Calculated properties

Cr2MoVN4 (No. 187), P-6m2 ordering, 18% unlike pairs; r²SCAN; cell volume per atom: 8.7 A^3/atom
Mg2CdSnSe4 (No. 25); WC; cell volume per atom: 22.9 A^3/atom
Al2SnI6 (No. 146); SCAN+rVV10; cell volume per atom: 40.6 A^3/atom
GeSb2Te4 (No. 119); r²SCAN; cell volume per atom: 31.8 A^3/atom
Sr2Ca2SiGe (Imma); r²SCAN; cell volume per atom: 31.5 A^3/atom
Nb8Au (I4/mmm), -1% biaxial strain in the (001) plane; PET-OMAD-S (machine-learned potential); cell volume per atom: 17.4 A^3/atom
antifluorite Mg2Ge; optB88-vdW; cell volume per atom: 22.1 A^3/atom
Mo2Co5Ir (Amm2); SevenNet-l3i5 (machine-learned potential); cell volume per atom: 12.3 A^3/atom
Co7Pd2 (P-31m); r²SCAN; cell volume per atom: 11.9 A^3/atom
LaRu4Sb12 (Im-3), +1.5% uniaxial strain along [001]; r²SCAN; cell volume per atom: 24.1 A^3/atom
Ca2MgAg4Al3 (No. 115); PET-MAD-S 1.6 (machine-learned potential); cell volume per atom: 21.4 A^3/atom
Pb3SnMgTe5 (R3m); GGA-PBEsol; cell volume per atom: 31.5 A^3/atom